Computed values

At the r²SCAN level, NbCo4Al (F-43m) shows a frequency of the lowest Γ-point optical mode (negative values denote imaginary frequencies) of 26.31 cm⁻¹. At the r²SCAN level, InAl3PSb3 (R3m) (-3% uniaxial strain along [11-20]) shows a calculated direct band gap of 0.550 eV. At the r²SCAN level, hexagonal CaYPd4Zn2 (P-6m2, No. 187) shows a density ρ of 7.596 g/cm^3, a nearest-neighbor distance averaged over all atoms of 2.695 Å, a unit-cell parameter a of 4.365 Å, a lattice parameter c of 9.083 Å and a mean bond length between the Zn site and its 6 nearest neighbours of 2.614 Å. At the HSE06 level, tetragonal Mg2CuAlSe4 (I-42m, No. 121) (+3% equibiaxial strain in (100), other strain components zero) shows a calculated direct band gap of 2.487 eV, a strain energy per atom of 15.39 meV atom⁻¹ and an average in-plane stress (σ_xx + σ_yy)/2 (tensile > 0) of 3.197 GPa. At the PBEsol level, normal spinel dimagnesium titanate (Fd-3m, No. 227) shows a volume per atom of 10.5 A^3/atom. At the SevenNet-0 (machine-learned potential) level, InAlO2 (Pna21) shows an incompressibility of 39 GPa. According to r²SCAN, orthorhombic Sr2Cu2Al (Immm, No. 71) has a volume per atom of 25.0 A^3/atom. According to PBEsol, TiCuAl3 (P3m1) has a density of electronic states g(E) within roughly 0.2 eV on either side of the Fermi level of 0.605 states/eV per atom, a VRH shear modulus G of 49.70 GPa, an aggregate Young's modulus Y (VRH) of 128.2 GPa, a single-crystal elastic constant C11 of 164.2 GPa, a single-crystal elastic constant C12 of 78.07 GPa and a single-crystal elastic constant C13 of 57.68 GPa.